Computed values

gaseous IrFCl2 (name: dichlorofluoroiridium) was studied in r2SCAN-D4//ωB97X-D3(BJ) (remark: not checked against measurements), where its vertical ionization energy equals 9.75 eV, its vertical electron affinity equals 2.76 eV, its adiabatic electron affinity equals 2.99 eV and its anion vertical detachment energy equals 3.19 eV.

gaseous Ru(OH)2 (name: dihydroxoruthenium) was studied in ωB97M-V//ωB97X-D3(BJ) (remark: not checked against measurements), where its vertical ionization energy equals 9.08 eV, its vertical electron affinity equals 1.39 eV, its adiabatic electron affinity equals 1.57 eV and its anion vertical detachment energy equals 1.69 eV.

gaseous GeHI (name: iodogermylene) was studied in B2GP-PLYP-D3(BJ)//ωB97X-D3(BJ), where its vertical ionization energy equals 8.96 eV.

Within B2GP-PLYP-D3(BJ)//ωB97X-D3(BJ), gaseous TaCl2I (name: dichloroiodotantalum) (remark: not checked against measurements; a ground state's spin is unsure) is found to have a vertical ionization energy of 7.35 eV, an adiabatic ionization energy of 7.19 eV and an adiabatic electron affinity of 1.51 eV.

gaseous SiF3(OPh) (name: trifluoro(phenoxy)silane) was studied in B2GP-PLYP-D3(BJ)//ωB97X-D3(BJ) (remark: not checked against measurements), where its vertical ionization energy equals 9.19 eV and its adiabatic ionization energy equals 8.81 eV.

gaseous GaMe3(CO) (name: carbonyltrimethylgallium) was studied in B2GP-PLYP-D3(BJ)//ωB97X-D3(BJ) (remark: not checked against measurements), where its vertical ionization energy equals 9.29 eV, its adiabatic ionization energy equals 8.28 eV, its adiabatic electron affinity equals 0.36 eV and its anion vertical detachment energy equals 1.29 eV.

gaseous InMe(SiH3) (name: methyl(silyl)indium) was studied in B2GP-PLYP-D3(BJ)//ωB97X-D3(BJ) (remark: not checked against measurements), where its vertical ionization energy equals 6.77 eV, its adiabatic ionization energy equals 5.84 eV, its vertical electron affinity equals 1.00 eV, its adiabatic electron affinity equals 1.59 eV and its anion vertical detachment energy equals 1.95 eV.

Within r2SCAN-D4//ωB97X-D3(BJ), gaseous CHClBr (name: bromochloromethyl radical) (remark: not checked against measurements) is found to have a vertical ionization energy of 8.47 eV, a vertical electron affinity of 0.25 eV, an adiabatic electron affinity of 1.38 eV and an anion vertical detachment energy of 2.37 eV.

gaseous Mo(NtBu)(OH)2 (name: (tert-butylimido)dihydroxomolybdenum) was studied in r2SCAN-D4//ωB97X-D3(BJ) (remark: not checked against measurements; a ground state's spin is unsure), where its vertical ionization energy equals 6.54 eV, its adiabatic ionization energy equals 6.43 eV, its vertical electron affinity equals 0.16 eV and its adiabatic electron affinity equals 0.92 eV.

Within PBE0-D3(BJ)//ωB97X-D3(BJ), gaseous IrH(PF3) (name: hydrido(trifluorophosphine)iridium) (remark: not checked against measurements) is found to have a vertical ionization energy of 8.15 eV, an adiabatic ionization energy of 7.90 eV, a vertical electron affinity of 1.10 eV and an anion vertical detachment energy of 2.93 eV.

Within ωB97M-V//ωB97X-D3(BJ), gaseous TiF2(OH)2 (name: difluorodihydroxotitanium) (remark: not checked against measurements) is found to have a vertical ionization energy of 12.52 eV, an adiabatic ionization energy of 11.42 eV, a vertical electron affinity of 0.01 eV, an adiabatic electron affinity of 1.05 eV and an anion vertical detachment energy of 1.99 eV.

gaseous GeCl2(PH3) (name: dichloro(phosphine)germanium) was studied in r2SCAN-D4//ωB97X-D3(BJ) (remark: not checked against measurements), where its vertical ionization energy equals 9.01 eV, its adiabatic ionization energy equals 8.47 eV, its adiabatic electron affinity (the anion is in loosely held pieces) equals 1.27 eV and its anion vertical detachment energy (the anion is in loosely held pieces) equals 1.87 eV.

gaseous CuH(acac) (name: (acetylacetonato)hydridocopper) was studied in r2SCAN-D4//ωB97X-D3(BJ) (remark: not checked against measurements), where its vertical ionization energy equals 8.67 eV and its adiabatic ionization energy (the cation is rearranged) equals 6.99 eV.

Within B2GP-PLYP-D3(BJ)//ωB97X-D3(BJ), gaseous Ga(CH2Ph)Cl2 (name: (benzyl)dichlorogallium) is found to have a vertical ionization energy of 8.85 eV.

Within CCSD(T)//ωB97X-D3(BJ), gaseous SbBr2(NH2) (name: amidodibromoantimony) (remark: not checked against measurements) is found to have a vertical ionization energy of 9.79 eV, an adiabatic ionization energy of 9.22 eV, a vertical electron affinity of 0.29 eV, an adiabatic electron affinity of 1.79 eV and an anion vertical detachment energy of 2.92 eV.

Within PBE0-D3(BJ)//ωB97X-D3(BJ), gaseous PtBr(CO)2 (name: bromodicarbonylplatinum) (remark: not checked against measurements) is found to have a vertical ionization energy of 8.62 eV, an adiabatic ionization energy of 8.37 eV, a vertical electron affinity of 2.31 eV, an adiabatic electron affinity of 3.14 eV and an anion vertical detachment energy of 3.77 eV.

Within CCSD(T)//ωB97X-D3(BJ), gaseous WO2(NH2)2 (name: diamidodioxotungsten) (remark: not checked against measurements) is found to have a vertical ionization energy of 9.93 eV, an adiabatic ionization energy of 9.82 eV, an adiabatic electron affinity of 0.66 eV and an anion vertical detachment energy of 2.00 eV.

Within r2SCAN-D4//ωB97X-D3(BJ), gaseous FeBr(CO)3 (name: bromotricarbonyliron) (remark: not checked against measurements; a ground state's spin is unsure) is found to have a vertical ionization energy of 8.70 eV, an adiabatic ionization energy of 8.55 eV, a vertical electron affinity of 1.67 eV and an adiabatic electron affinity of 3.01 eV.

gaseous RuH2(CO)2 (name: dicarbonyldihydridoruthenium) was studied in B2GP-PLYP-D3(BJ)//ωB97X-D3(BJ) (remark: not checked against measurements), where its vertical ionization energy equals 8.81 eV, its adiabatic ionization energy (the cation is rearranged) equals 8.34 eV, its vertical electron affinity equals 0.89 eV, its adiabatic electron affinity equals 1.57 eV and its anion vertical detachment energy equals 3.79 eV.

gaseous Mg(SiH3)2 (name: bis(silyl)magnesium) was studied in r2SCAN-D4//ωB97X-D3(BJ) (remark: not checked against measurements), where its vertical ionization energy equals 8.23 eV, its adiabatic ionization energy equals 7.77 eV, its vertical electron affinity equals 0.31 eV, its adiabatic electron affinity equals 0.94 eV and its anion vertical detachment energy equals 1.49 eV.

gaseous AlMe(iPr) (name: isopropyl(methyl)aluminium) was studied in r2SCAN-D4//ωB97X-D3(BJ) (remark: not checked against measurements), where its vertical ionization energy equals 6.86 eV, its vertical electron affinity equals 0.52 eV, its adiabatic electron affinity equals 0.82 eV and its anion vertical detachment energy equals 1.03 eV.

Within r2SCAN-D4//ωB97X-D3(BJ), gaseous FeH(CO)2 (name: dicarbonylhydridoiron) (remark: not checked against measurements; a ground state's spin is unsure) is found to have a vertical ionization energy of 8.23 eV, a vertical electron affinity of 1.61 eV and an adiabatic electron affinity of 2.19 eV.

Within CCSD(T)//ωB97X-D3(BJ), gaseous ScBr2(NH2) (name: amidodibromoscandium) (remark: not checked against measurements) is found to have a vertical ionization energy of 10.24 eV, an adiabatic ionization energy of 9.46 eV, a vertical electron affinity of 0.98 eV, an adiabatic electron affinity of 1.20 eV and an anion vertical detachment energy of 1.39 eV.

gaseous Pd(OH)2 (name: dihydroxopalladium) was studied in ωB97M-V//ωB97X-D3(BJ) (remark: not checked against measurements; spin-contaminated), where its vertical ionization energy equals 9.94 eV.

Within ωB97M-V//ωB97X-D3(BJ), gaseous PF2 (name: phosphorus difluoride) (remark: not checked against measurements) is found to have a vertical ionization energy of 8.98 eV, an adiabatic ionization energy of 8.73 eV, a vertical electron affinity of 0.52 eV, an adiabatic electron affinity of 0.76 eV and an anion vertical detachment energy of 0.99 eV.

Within PBE0-D3(BJ)//ωB97X-D3(BJ), gaseous Co(OH)2 (name: dihydroxocobalt) (remark: not checked against measurements) is found to have a vertical ionization energy of 9.52 eV, an adiabatic ionization energy of 9.17 eV, a vertical electron affinity of 1.02 eV, an adiabatic electron affinity of 1.25 eV and an anion vertical detachment energy of 1.47 eV.

Within ωB97M-V//ωB97X-D3(BJ), gaseous VO2Br (name: bromodioxovanadium) (remark: not checked against measurements) is found to have a vertical ionization energy of 11.15 eV and an adiabatic ionization energy of 10.67 eV.

gaseous Si(NCO)2 (name: bis(isocyanato)silicon) was studied in B2GP-PLYP-D3(BJ)//ωB97X-D3(BJ) (remark: not checked against measurements), where its vertical ionization energy equals 9.55 eV, its adiabatic ionization energy equals 9.03 eV, its vertical electron affinity equals 0.93 eV, its adiabatic electron affinity equals 1.23 eV and its anion vertical detachment energy equals 1.47 eV.

Within ωB97M-V//ωB97X-D3(BJ), gaseous Fe(acac) (name: (acetylacetonato)iron) (remark: not checked against measurements; a ground state's spin is unsure) is found to have a vertical ionization energy of 6.42 eV, an adiabatic ionization energy of 6.07 eV and an adiabatic electron affinity of 0.65 eV.

Within PBE0-D3(BJ)//ωB97X-D3(BJ), gaseous MoCl4Br (name: bromotetrachloromolybdenum) (remark: not checked against measurements) is found to have a vertical ionization energy of 9.14 eV, an adiabatic ionization energy of 9.08 eV, a vertical electron affinity of 3.73 eV, an adiabatic electron affinity of 4.12 eV and an anion vertical detachment energy of 4.23 eV.

Within CCSD(T)//ωB97X-D3(BJ), gaseous CF3CF2CH3 (name: 1,1,1,2,2-pentafluoropropane) is found to have a vertical ionization energy of 13.15 eV and an adiabatic ionization energy of 11.69 eV.

Within ωB97M-V//ωB97X-D3(BJ), gaseous Zn(OEt)2 (name: diethoxozinc) (remark: not checked against measurements) is found to have a vertical ionization energy of 9.57 eV, an adiabatic ionization energy of 9.13 eV, an adiabatic electron affinity of 0.41 eV and an anion vertical detachment energy of 1.75 eV.